Within DD-PBE0 on HSE06 geometries, N in an interstitial position (Nᵢ) in ordered Hf₀.₅Zr₀.₅O₂ in Pc (ferroelectric orthorhombic phase with alternating (001) planes of Hf and Zr, q = -2, S = 1/2, near-C1 symmetry) (remark: this charge is never the stable one) is found to have a net spin on all the Hf atoms of 0.06 electrons, a net spin on all the N atoms of 0.64 electrons, a net spin on all the O atoms of 0.30 electrons and a net spin on all the Zr atoms of 0.01 electrons.
Mo on Hf's site in monoclinic HfO2 in P21/c (charge 0, spin 1, about C1 symmetry) was studied in r2SCAN on HSE06 geometries, where its net spin on all the Hf atoms equals 0.05 electrons, its net spin on all the Mo atoms equals 1.60 electrons and its net spin on all the O atoms equals 0.35 electrons.
Within r2SCAN on HSE06 geometries, a Si antisite on the Hf site (SiHf) in hafnon (hafnium orthosilicate) (q = +2, S = 1, approximate C1 symmetry) (remark: a lower, rearranged state exists) is found to have a net spin on all the Hf atoms of -0.03 electrons, a net spin on all the O atoms of 2.07 electrons and a net spin on all the Si atoms of -0.04 electrons.